Formula; Space group; System; Method; Remark; HOMO–LUMO gap at the maximum r2SCAN stress (zero if the dopant introduces carriers) [eV]
Si; Fd-3m; ordered alloy with Sb on 1 of 16 Si sites, neutral Si15Sb cell of symmetry F-43m, in shear on (111) along [11-2], other stresses relaxed; HSE06 on r2SCAN geometries; on a coarse k-mesh that may miss the band edges; 0.00